Computed values

## W(NtBu)2(NMe2)2 adsorbed on Ru(0001), with a quarter layer of O in hcp hollows (2×2), adsorbed as the whole molecule, 0.57 per square nanometre
r²SCAN+rVV10 results
shortest bond from adsorbate W to surface Ru: 2.66 Å
shortest bond from adsorbate C to surface Ru: 2.50 Å
shortest bond from adsorbate N to surface Ru: 2.26 Å
shortest bond from adsorbate W to surface O: 2.02 Å
largest change in W-N bond length on adsorption: 0.266 Å
largest change in C-N bond length on adsorption: 0.081 Å

## WOCl4/RuAl(110) adsorption system with a bare substrate, adsorbed as the whole molecule, 1.00 per square nanometre
r²SCAN+rVV10 results
remark: at best metastable, as a reacted form is lower in r2SCAN+rVV10
shortest bond from adsorbate W to surface Ru: 2.67 Å
shortest bond from adsorbate Cl to surface Ru: 2.41 Å
shortest bond from adsorbate Cl to surface Al: 2.50 Å
shortest bond from adsorbate O to surface Ru: 2.28 Å
shortest bond from adsorbate O to surface Al: 2.00 Å
largest change in W-Cl bond length on adsorption: 0.392 Å